Calculated properties

| formula | space group | system | theory | result |
|---|---|---|---|---|
| Pr3Tb3Al2Br6 | Fmmm, #69 | - | r2SCAN+rVV10 | D_calc 5.71 g/cm³; energy relative to competing phases 29 meV per atom; electronic DOS g(EF) 0.14 per eV per atom |
| A15 Mo3Ga | Pm-3n | (310) surface | DFT-r2SCAN | surface formation energy 2.93 J m-2 |